Gd₂Cr₃O₁₂ [#70] by DFT-r2SCAN => formation enthalpy -2.45 eV atom⁻¹
Zr4Ta4N11 [P-1] by DFT-r2SCAN => formation enthalpy -1.43 eV atom⁻¹